When RbCd2Zn2As3 (P-4m2) is calculated with r²SCAN, the calculated smallest direct gap is 0.578 eV.

When SmSnO (P4/nmm, No. 129) is calculated with r²SCAN, the density of states within about 0.2 eV of the Fermi level is 1.202 states/eV per atom, the spin polarisation near the Fermi level is 72.24 % and the largest spin moment on one atom is 5.134 μB.

We ran GAM on KYbBr3 (Pm-3m) (remark: doubtful) and found that its hole mass (harmonic mean over directions) is 1.478 m_e.

When In5BP4Sb2 (Pm, No. 6) is calculated with HSE, the calculated smallest direct gap is 0.527 eV.

When CsRbLa2O4 (P-6m2, No. 187) (uniaxial strain ε = -1% along [1-100]) is calculated with r²SCAN, the calculated smallest direct gap is 3.541 eV.

When Zn2Pb5S5Se2 (Cm) is calculated with MGGAC, the calculated band gap is 1.2 eV.

When Cd2Hg4S3Se3 (Cm, No. 8) is calculated with Stillinger-Weber (force field), the bulk modulus is 59 GPa.

We ran r²SCAN on AgAuZnSiS4 (I-4, No. 82) (-1% (001) biaxial strain) and found that its hole mass (harmonic mean over directions) is 0.996 m_e, its energy relative to the unstrained cell is 1.026 meV/atom and its mean in-plane stress, positive in tension is -0.762 GPa.